DFT results

* bare (100)-oriented silicon surface with asymmetric dimers in a primitive (2×2) pattern, Si atom (bonded to O and 3 C) of intact adsorbed SiMe3(OH), coverage 0.85 per nm²: r2SCAN on r2SCAN+rVV10 geometries (remark: at best metastable, as a reacted form is lower) Bader effective charge of silicon in the ground state 2.88 e, final-state Bader charge of Si, including the core-hole charge 2.08 e, increase in the adsorbate's Bader electron population with the core hole (an overestimate of the charge transfer) 0.16
* low quartz (silicon dioxide), interstitial Li (Li$_{i}$), charge +1, atom: Si with 4 O at 1.59 to 1.64 Å and 1 Li at 2.55 Å, 2.6 Å from the defect: r2SCAN meta-GGA ground-state partial charge on silicon from Bader analysis 3.22 e, change in Si Bader charge relative to the perfect crystal -0.01 e
* bare NiSi (010) substrate (Pnma axes, b < a, c), surface Si atom (bonded to 4 Ni and Si, and to Cl of the adsorbate; 0.1 Å above the adsorbate-free surface's top heavy atom; one of 2 alike) beside reacted Cl2 (split into 2 × Cl (on Si)), coverage 0.89 per nm²: r2SCAN on r2SCAN+rVV10 geometries (remark: the thin slab distorts; the surface is metastable, as it has a lower form; other products may be lower) Bader effective charge of silicon in the ground state 0.89 e, final-state Bader charge of Si, including the core-hole charge 0.11 e
* β-silicon nitride, B dopant on a Si site next to an O dopant on a N site (B$_{Si}$–O$_{N}$), charge 0, on the N site with 3 Si at 1.73 Å, atom: Si with 1 O at 1.65 Å and 3 N at 1.73 Å, 1.6 Å from the defect: r2SCAN meta-GGA ground-state partial charge on silicon from Bader analysis 3.12 e, change in Si Bader charge relative to the perfect crystal 0.04 e
* clean C54 TiSi$_{2}$(001) surface, surface Si atom (bonded to 2 Si and 3 Ti, and to N of the adsorbate; 0.1 Å below the adsorbate-free surface's top heavy atom; one of 2 alike) beside adsorbed atomic N, coverage 0.64 per nm²: r2SCAN on r2SCAN+rVV10 geometries (remark: the thin slab distorts; the surface is metastable, as it has a lower form) Bader effective charge of silicon in the ground state 0.34 e, final-state Bader charge of Si, including the core-hole charge -0.28 e, CLS_max − CLS_min for Si 2p3/2 over like atoms (initial state) 0.09 eV
* hydroxylated α-Al2O3(0001), with 15.3 bridging OH per nm², Si atom (bonded to 2 F, and to O of the surface) of intact adsorbed SiF2, coverage 0.73 per nm²: r2SCAN on r2SCAN+rVV10 geometries Bader effective charge of silicon in the ground state 1.77 e, final-state Bader charge of Si, including the core-hole charge 2.15 e, increase in the adsorbate's Bader electron population with the core hole (an overestimate of the charge transfer) 0.34
* nickel monoaluminide in Pm$\bar{3}$m, No. 221, Si dopant on a Ni site (Si$_{Ni}$): r2SCAN meta-GGA q$_{Bader}$(Si) -1.79 e, local magnetic moment on Si 0.0 Bohr magnetons, relaxation volume 4.5 Å3, minimum Si-Al distance 2.57 Å, minimum Si-Ni distance 2.81 Å
* 4H-silicon carbide, Cl dopant on a C site next to interstitial F (Cl$_{C}$–F$_{i}$), 4H polytype, charge 0, on the C site with 4 Si at 1.88 to 1.90 Å: r2SCAN meta-GGA Bader charge of one Si atom 1.8 Å from the defect center 2.76 e, Bader charge of one Si atom 2.2 Å from the defect center 2.67 e, Bader charge of one Si atom 2.6 Å from the defect center 1.98 e, ⟨q$_{Bader}$⟩ over 2 C atoms at 2.7 Å from the defect centre -2.71 e, ⟨q$_{Bader}$⟩ over 2 C atoms at 2.8 Å from the defect centre -2.71 e, ⟨q$_{Bader}$⟩ over 2 Si atoms at 2.9 Å from the defect centre 2.75 e